Computed values

According to revPBE, AgC2ZnZr [I-4m2, no. 119] (under biaxial strain of -2.4% in the (001) plane) has a calculated E_g of 0.0 eV.